| Formula | Symmetry | Method | Volume from machine-learning force field relaxation without DFT refinement [Å³ per atom] | E_form (relaxed and evaluated with an ML potential) [eV atom⁻¹] | Energy above hull (E_hull) from relaxation with only a machine learning interatomic potential [meV/atom] |
|---|---|---|---|---|---|
| monoclinic HgPt2I6 | P2_1/c | a learned potential, which relaxed it where DFT didn't | 36.77 | -0.170 | 47 |